First-principles data

DFT (PBEsol) gives Al substituting for Pt in a sheet of PtS2 (14.3% Al) (remark: doubtful) a net spin moment of the cell of 0.289 μB and a largest spin moment on one atom of 0.017 μB.

DFT (PBE) predicts that the neutral point defect V_Bi (site 1 of 2) in a sheet of Bi2InSbTe6 (20-atom host supercell) (remark: doubtful: the moment doesn't fit the electron count, so bands are partly filled on this k-mesh) has a net spin moment of the cell of 0.555 μB and a largest spin moment on one atom of 0.087 μB.

vdW-DF2 predicts that C substituting for N in layered hexagonal AlN (P63/mmc) (1 in 24) has a net spin moment of the cell of 1 μB and a largest spin moment on one atom of 0.387 μB.

r2SCAN meta-GGA predicts that a neutral N vacancy (site 4 of 8) in Ge5SnN8 (Pm) (28-atom cell) (remark: doubtful: the moment doesn't fit the electron count, so bands are partly filled on this k-mesh) has a net spin moment of the cell of 0.544 μB and a largest spin moment on one atom of 0.036 μB.